Calculated properties

amorphous As2Se3, reaction As-Se + HCl → As-Cl + H-Se of one molecule with one As-Se bond, at one 2.42 Å bond picked for a low transition state, with the attacked As bonded to 3 Se, and the leaving Se to 2 As at an angle of 105° to the bond by transition-state theory on r2SCAN+rVV10 (remark: not checked against measurements; a learned potential made the glass; may be several orders of magnitude too high; the attacked bond doesn't fully break; no tunnelling or back reaction) → log10 rate coefficient (s⁻¹, molecule already at the bond, 25 °C) 1.7, log10 of the rate in s⁻¹, normalized per bond, at the equilibrium gas loading for 1 bar and 25 °C 0.5
ferroelectric Pca2_1 ZrO$_2$(001) film sandwiched between Ti(0001) electrodes under short-circuit conditions, 8 cation planes thick, hcp Ti strained to fit the film, abrupt single-domain model, polarization counted from cubic fluorite by RPBE on r2SCAN+rVV10 geometries (remark: the same calculation in r2SCAN+rVV10 missed its lab check; includes any change in the interface's bonding) → electron barrier with polarization pointing away from the electrode minus that with it pointing toward the electrode 0.31 eV
Al(N(CH$_3$)$_2$)2(Me-amd) adsorbate on the (Al,Ir)-terminated IrAl(110) slab, Me-amd: N,N'-dimethylacetamidinate by detailed balance with unit sticking on optB88-vdW//rev-vdW-DF2 (remark: the same calculation in rev-vdW-DF2 missed its lab check on binding energies) → log10(k$_{des}$/s⁻¹) at 300 °C -2.4, log10(k$_{des}$/s⁻¹) at 400 °C 1.4
unsupported 6-cation-layer (111) slab cleaved from ferroelectric o-ZrO$_2$ (Pca21), polar axis c, with 1 × (OH⁻ added on the positive face and H⁺ added on the negative face), doped with 1 Al for Zr and 1 interstitial H per 46 Å² cell, dopants in the middle layers by r2SCAN on r2SCAN+rVV10 geometries (remark: not checked against measurements; sensitive to the arrangement of H; its sign can depend on which middle layer the dopants took) → ΔE$_{vac}$(doped) − ΔE$_{vac}$(undoped) with ΔE$_{vac}$ taken as positive minus negative polar face -0.16 eV
SiH$_3$Cl on the Si-terminated CoSi$_2$(111) surface with a precoverage of 3.4 EtCp per nm², 1.49 nm² cell by RPBE//rev-vdW-DF2 (remark: the same calculation in rev-vdW-DF2 missed its lab check on clean surfaces; the layer has a lower arrangement that the search missed; the clean surface's cell may differ in width) → change in adsorption energy relative to the clean surface (positive = weaker binding) 0.05 eV
[Zr(HPO$_4$)$_2$(OH)(H$_2$O)$_2$]− in water, pentagonal bipyramidal, singlet, ligand bound by 4 phosphoryl O, protonated at phosphoryl O ×2; ligand, in any protonation state: phosphate by B3LYP-D4/C-PCM with no outer waters → shortest Zr–O(phosphoryl) bond length 2.172 Å, longest Zr–O(phosphoryl) bond length 2.199 Å, Zr–OH bond length 1.969 Å, min. Zr–water bond length 2.269 Å, longest Zr–OH2 bond length 2.346 Å
β-Ga$_2$O$_3$, $\mathrm{Cd_{Ga}}$ defect, octahedral Ga site, charge -1 by PBEsol → shortest Cd–O interatomic distance 2.15 Å, spring constant for stretching between cadmium and the closest oxygen atom 7.2 eV/Å², 2nd to 3rd shortest Cd–O interatomic distance 2.19 Å, radial force constant k$_r$ between Cd and each of the 2nd to 3rd closest neighbouring O atoms 6.2 eV/Å², separation between cadmium and its 4th closest neighboring oxygen atom 2.27 Å, Cd–O stretching force constant for the 4th nearest O atom 4.1 eV/Å²
cyclo[CCHCHCHCH] adsorbed on Si-terminated MnP-type RhSi(011) (axes b < a < c) precovered with 15.2 Si per nm², 1.58 nm² cell by rev-vdW-DF2 → closest C(ads)–Si(surf) contact 1.86 Å, r$_{max}$(C–C), adsorbate-internal bonds 1.50 Å, longest carbon-hydrogen bond length in the adsorbate 1.10 Å
HfZrO$_4$ (hafnium zirconium oxide) in No. 7, $\mathrm{Mn_{Hf}}$ defect, polar orthorhombic phase, Hf and Zr in alternate (001) planes, charge -1, spin 2, about C1 symmetry, nucleus: Mn with 6 O at 1.93 to 2.44 Å, part of the defect and with the most spin by PBEsol on HSE06 geometries (remark: transition-metal guests' couplings missed their lab check; the orbital term is left out, and may be large) → isotropic part of the manganese-55 hyperfine interaction -89.5 MHz, axial hyperfine constant b(⁵⁵Mn) (A∥ = A$_{iso}$ + 2b) 28.5 MHz
reaction SiH3N(CH3)2* → SiH2N(CH3)2* + H* on Si-terminated PtSi(011) (axes b < a < c) precovered with 3.8 CH3 per nm², 1.58 nm² cell by harmonic transition-state theory on r2SCAN+rVV10//rev-vdW-DF2 (remark: the same calculation in rev-vdW-DF2 missed its lab check on clean surfaces' barriers; any barrier to entering the layer is left out; may be too fast, as any rise to the separated fragments isn't counted) → log10 of the reactive uptake coefficient at 300 °C, excluding site blocking by the layer -0.1
interstitially incorporated W in amorphous GeSe, mean over cells' lowest sites by r2SCAN+rVV10 on r2SCAN geometries (remark: not checked against measurements; a learned potential made the glass) → transition level (3+/1+) above E$_v$ 0.10 eV, donor level (1+/0) above E$_v$ 0.40 eV
β-Si3N4(0001) with 6.0 NH2 and 6.0 NH per nm², then modified (NH2 replaced by F: 0.7 per nm²), recoil ejection of SiF from the surface, kick along the outward normal to the group SiF as a whole, which has 3 Si-N bonds to the surface and whose Si lies 2.32 Å below the highest atom, 1.50 nm² cell at 0 K, one trajectory after a recoil of 21.81 eV by r2SCAN molecular dynamics → instantaneous restoring force experienced by the SiF moiety at time 5.73 fs 7.72 eV/Å, instantaneous restoring force experienced by the SiF moiety at time 11.62 fs 9.47 eV/Å, instantaneous restoring force experienced by the SiF moiety at time 18.99 fs 7.23 eV/Å, instantaneous restoring force experienced by the SiF moiety at time 27.11 fs 5.11 eV/Å, instantaneous restoring force experienced by the SiF moiety at time 37.54 fs 3.17 eV/Å, instantaneous restoring force experienced by the SiF moiety at time 47.81 fs 3.22 eV/Å
bare TiSi$_2$ (001) substrate (C54 phase), surface Ti atom (bonded to 6 Si, and to C of the adsorbate; 0.1 Å above the adsorbate-free surface's top heavy atom) beside reacted Mo(CO)6 (split into C6MoO5 (on Si and Ti) and O (on Si and Ti)), coverage 0.64 per nm² by r2SCAN ΔSCF on r2SCAN+rVV10 geometries (remark: its lab check passed, but had no case like this; the thin slab distorts; the surface is metastable, as it has a lower form; other products may be lower) → binding energy offset of the titanium 2p3/2 photoemission peak from the substrate's own peak 0.70 eV, initial-state component of the Ti 2p3/2 binding energy shift with respect to the substrate line 1.12 eV, ΔBE_final(Ti 2p3/2) vs. substrate peak -0.42 eV
Ta$_2$AlC (tantalum aluminum carbide) in No. 194, vacancy-mediated migration of sodium, on Al's site, paired with a vacancy of Al by optB86b-vdW on r2SCAN geometries (remark: not checked against measurements; activation energies built on it missed their lab check) → activation energy for migration within the (001) plane 0.83 eV, peak energy of the highest impurity–vacancy exchange step, measured from the most strongly bound impurity–vacancy pair 0.72 eV
rutile GeO2 in P42/mnm, Fe on Ge's site, in its lowest form at each charge by DD-r2SCAN (remark: the supercell may bias an open shell's anisotropy; not checked against measurements) → lowest principal value of the force dipole tensor at defect charge q = +1, Fermi level at the top of the valence band (positive when it dilates the crystal) -3.7 eV, P$_2$ (principal elastic dipole components ordered P$_1$ ≤ P$_2$ ≤ P$_3$, positive = expansive), q = +1, E$_F$ = E$_{VBM}$ -1.1 eV, largest principal elastic dipole component, q = +1, Fermi level referenced to and set at the VBM (positive sign for lattice dilation) 2.7 eV
aqueous-phase conversion of [Ga(H$_2$O)$_6$]³⁺ to [Ga(C$_9$H$_6$NO)(H$_2$O)$_4$]²⁺ by uptake of C$_9$H$_6$NO⁻ and loss of 2 H$_2$O, ligand, in any protonation state: 8-hydroxyquinolinate by r2SCAN-D4/SMD//B3LYP-D4 with no outer waters (remark: the same calculation in ωB97M-V/SMD missed its lab check; the method's mean absolute error on like measurements is 10.1 log units) → log10 of the association constant at 25 °C 26.8
gas-phase protolysis SiH(N(CH3)2)(OCH3)2 + CH3OH → Si(N(CH3)2)(OCH3)3 + H2 by transition-state theory with Eckart tunneling on r2SCAN-D4//ωB97X-D3(BJ) (remark: the same calculation in ωB97M-V missed its lab check on rates) → common logarithm of the high-pressure limiting rate coefficient in cm³ molecule⁻¹ s⁻¹ at 100 °C -28.2, common logarithm of the high-pressure limiting rate coefficient in cm³ molecule⁻¹ s⁻¹ at 200 °C -25.6, common logarithm of the high-pressure limiting rate coefficient in cm³ molecule⁻¹ s⁻¹ at 300 °C -23.8, common logarithm of the high-pressure limiting rate coefficient in cm³ molecule⁻¹ s⁻¹ at 400 °C -22.5
m-phase HfO$_2$ (P21/c) containing lanthanum at 9.38% and vanadium at 9.38% of all cations, stress-free, one quasi-random Hf26La3V3O64 cell by HSE06 (remark: not checked against measurements) → shortest pseudocubic lattice parameter 5.154 Å, b$_{pc}$ (a$_{pc}$ ≤ b$_{pc}$ ≤ c$_{pc}$) 5.173 Å, long-axis lattice parameter of the pseudocubic cell 5.403 Å
Zn-doped tetragonal (P42/nmc) Hf$_{0.5}$Zr$_{0.5}$O$_2$ with Zn on 3.12% of cation sites and compensating vacancies on 1.56% of O sites, clamped to the polar phase's (111) plane at +2% biaxial strain, in its own lowest orientation, one quasi-random Zr16Hf15ZnO63 cell by r2SCAN+rVV10 (remark: not checked against measurements; the tetragonal cell is distorted, and is tetragonal only on average) → direction-averaged optical permittivity 4.84
zircon-type HfSiO$_4$, $\mathrm{Si_{Hf}}$–$\mathrm{H_{i}}$ complex, charge +2, spin 1/2, about C1 symmetry, nucleus: Si with 4 O at 1.58 to 1.67 Å, 1.67 Å from the atom with the most spin by DD-PBE0 on HSE06 geometries (remark: the isotropic part lacks core polarization) → isotropic hyperfine constant a(²⁹Si) 27.3 MHz, ²⁹Si anisotropic HFCC A$_{aniso}$ (A∥ = A$_{iso}$ + 2A_aniso) -0.78 MHz
amorphous Ga-Zn oxide (Ga:Zn = 1:1), Zn atom (bonded to 4 O; 3.98 Å from the defect) at interstitial H (charge -1; as H on metal; nearest metals Zn at 1.6 Å, Zn at 1.7 Å, Ga at 2.8 Å, Ga at 3.3 Å and Zn at 3.4 Å) by HSE06 on r2SCAN geometries (remark: such values missed their lab check; a learned potential made the glass; usually not the lowest form at this charge; includes a lasting rearrangement of the glass) → ⁶⁷Zn quadrupolar coupling constant C_Q 15.1 MHz
Ru in No. 194, periodically ordered alloy containing 1 Re_Ru per 16 Ru lattice sites, neutral Ru15Re cell of symmetry P-6m2, in tension along [0001], other stresses relaxed by r²SCAN → spacing of the Ru-Ru neighbours stretched most by the load at 10% strain in tension 2.820 Å, spacing of the Ru-Ru neighbours stretched most by the load at 10.5% strain in tension 2.870 Å, spacing of the Ru-Ru neighbours stretched most by the load at 11.1% strain in tension 2.911 Å, spacing of the Ru-Ru neighbours stretched most by the load at 11.4% strain in tension 2.939 Å, spacing of the Ru-Ru neighbours stretched most by the load at 11.8% strain in tension 2.963 Å, spacing of the Ru-Ru neighbours stretched most by the load at 12.5% strain in tension 3.006 Å
amorphous In-Ga-O with In:Ga = 2:1, O atom (bonded to 3 In at 2.03 to 2.12 Å), defect-free, quenched sample 4 by HSE06 on r2SCAN geometries (remark: such values missed their lab check; a learned potential made the glass) → C_Q(¹⁷O) 5.73 MHz
amorphous InGaZnO_x (In/Ga/Zn molar ratio 2/1/3), O atom (bonded to 1 In and 4 Zn; 3.72 Å from the defect) at an O vacancy (charge +2; the missing O was bonded to 2 In and 2 Zn; nearest metals Zn at 1.8 Å, In at 2.6 Å, Zn at 2.6 Å, In at 2.7 Å and In at 3.4 Å) by r²SCAN (remark: such values missed their lab check; a learned potential made the glass; includes a lasting rearrangement of the glass) → C_Q(¹⁷O) 0.50 MHz, asymmetry parameter of the nuclear quadrupole interaction 0.80
GaN (gallium nitride), $\mathrm{Fe_{Ga}}$–$\mathrm{Sc_{Ga}}$ complex, charge +1, spin 2, about C1 symmetry, nucleus: Ga with 4 N at 1.92 to 1.97 Å, 3.24 Å from the atom with the most spin by DD-PBE0 on HSE06 geometries (remark: the isotropic part lacks core polarization) → A$_{iso}$(⁶⁹Ga) 15.5 MHz, axial hyperfine coupling constant b of ⁶⁹Ga (with A∥ = a + 2b) 1.79 MHz
monoclinic HfO2 in P21/c, Sr on Hf's site next to Ti on Hf's site, charge -1, spin 1/2, about C1 symmetry, nucleus: Hf with 7 O at 2.04 to 2.21 Å, 2.16 Å from the atom with the most spin by DD-PBE0 on HSE06 geometries (remark: this charge is never the stable one; the isotropic part lacks core polarization) → ¹⁷⁷Hf Fermi contact hyperfine interaction -10.7 MHz, axial part (A∥ − A$_{iso}$)/2 of the ¹⁷⁷Hf hyperfine tensor -0.56 MHz
gaseous SeI3, name: selenium triiodide by binary-encounter-Bethe (BEB) theory on G0W0 levels//ωB97X-D3(BJ) (remark: not checked against measurements) → electron energy at the ionization cross section maximum 52 eV
gas-phase reaction SiF$_4$ + Si(CH$_3$)$_3$(N(CH$_3$)$_2$) → SiF$_3$N(CH$_3$)$_2$ + SiF(CH$_3$)$_3$ by ωB97X-D3(BJ) → reaction entropy ΔS$_r$ (298 K, 1 bar) 12.3 J/(mol K), ZPE contribution to the enthalpy of reaction 0.3 kJ/mol
orthorhombic Sb$_2$Se$_3$, $\mathrm{K_{Sb}}$ defect, on the 4c site with 6 Se neighbours at a mean 2.95 Å by DD-RSH-CAM → transition level (0/2-) above E$_v$ 0.41 eV, transition level (0/2-) below E$_c$ 0.97 eV
zinc-blende GaAs in F-43m, Ge migration by the interstitial mechanism, path: the lowest for long-range travel, charge 0 by HSE06 → migration energy barrier 0.82 eV
Si$_2$CN$_4$ in No. 41, $\mathrm{Rh_{Si}}$ defect by r²SCAN (remark: the spin is unsure) → number of unpaired electrons (q = +2) 1, number of unpaired electrons (q = +1) 0.0, number of unpaired electrons (q = 0) 1, number of unpaired electrons (q = -1) 0.0, number of unpaired electrons (q = -3) 2, number of unpaired electrons (q = -4) 1
initially bare Si(111)-(2×2) adatom–rest-atom surface after adsorption of 0.7 HF per nm², removal of one surface atom as SiF(g), 1.53 nm² cell by r2SCAN+rVV10 (remark: not checked against measurements; a rebuilt layer, which a real surface needn't reach; an upper bound) → minimum removal energy over the sites sampled, any ligands coming from the surface 6.27 eV